At the r2SCAN meta-GGA level, the V$_{\mathrm{Ga}}$-Hf$_{\mathrm{Ga}}$ associate in beta-Ga$_2$O$_3$ (C2/m) (Ga sites: CN = 4 to O, d$_{avg}$ = 1.84 Å, and CN = 4 to O, d$_{avg}$ = 1.84 Å, M = 1 μB (q = -1), 0 μB (q = -2), metastable at q = -2) (remark: it has rearranged away from the named sites; one charge is never the lowest (negative U); the host also self-traps holes; such values missed their lab check) shows a photoluminescence linewidth at 0 K for recombination of a valence-band hole with the defect in charge state -2 of 0.40 eV.
According to HSE06 hybrid DFT, the Li$_{\mathrm{C}}$ defect in cubic diamond (C) (N↑ − N↓ equivalent to 2 μB at q = +1 and 3 μB at q = 0) (remark: the spin is unsure; such values missed their lab check) has a full width at half maximum of the emission band at 0 K for electron capture at charge +1 of 0.15 eV and a photoluminescence linewidth at 0 K for recombination of a valence-band hole with the defect in charge state 0 of 0.15 eV.
At the HSE06 hybrid DFT level, the V$_{\mathrm{O}}$-W$_{\mathrm{Hf}}$ associate in monoclinic HfO$_2$ (oxygen site having 3 hafnium neighbours, mean distance 2.08 Å, excess of spin-up over spin-down worth 1 μB at charge +3 and 2 μB at charge +2) (remark: the spin is unsure; the pair isn't bound at some charges; such values missed their lab check) shows a full width at half maximum of the emission band at 0 K for electron capture at charge +3 of 0.53 eV.
According to r2SCAN meta-GGA, Mn on Si's site in 3C-SiC (F-43m) (net spin 4 μB at charge -1 and 5 μB at charge -2) (remark: one charge would lose its carrier to a band; such values missed their lab check) has a photoluminescence linewidth at 0 K for recombination of a valence-band hole with the defect in charge state -2 of 0.34 eV.
At the r2SCAN meta-GGA level, the Pt$_{\mathrm{Si}}$-B$_{\mathrm{Si}}$ associate in Si (N↑ − N↓ equivalent to 0 μB at q = +1 and 1 μB at q = 0) (remark: such values missed their lab check) shows a full width at half maximum of the emission band at 0 K for electron capture at charge +1 of 0.09 eV and a photoluminescence linewidth at 0 K for recombination of a valence-band hole with the defect in charge state 0 of 0.07 eV.
At the HSE06 hybrid DFT level, the Cr$_{\mathrm{Hf}}$ defect in HfZrO$_4$ (Pc) (N↑ − N↓ equivalent to 2 μB at q = 0 and 3 μB at q = -1) (remark: such values missed their lab check) shows a full width at half maximum of the emission band at 0 K for electron capture at charge 0 of 0.63 eV.
At the DD-r2SCAN level, Mn on B's site in BN (F-43m) (net spin 1 μB at charge +1 and 2 μB at charge 0, in a metastable form at charge 0) (remark: a lower electronic state was found; such values missed their lab check) shows a full width at half maximum of the emission band at 0 K for electron capture at charge +1 of 0.52 eV and a photoluminescence linewidth at 0 K for recombination of a valence-band hole with the defect in charge state 0 of 0.55 eV.
At the r2SCAN meta-GGA level, the V$_{\mathrm{N}}$-Fe$_{\mathrm{Ga}}$ associate in GaN (N↑ − N↓ equivalent to 4 μB at q = 0 and 3 μB at q = -1) (remark: such values missed their lab check) shows a photoluminescence linewidth at 0 K for recombination of a valence-band hole with the defect in charge state -1 of 0.39 eV.